Simulation summary

## net deposition reaction RuF5 (g) + 5⁄2 CH3CH(CH3)OH (g) -> Ru (s) + 5⁄2 CH3C(CH3)O (g) + 5 HF (g)
CCSD(T) with measured sublimation enthalpies results
ΔrH(298 K): -4.59 eV

## reaction Mo(CH2CHCH2)Cp(CO)2(g) + 3 CH3CH2OH(g) → Mo(s) + 8/3 CH3CHCH2(g) + 3 CH3CHO(g) + 2 CO(g)
CCSD(T) with measured sublimation enthalpies results
ΔrH(298 K): 1.83 eV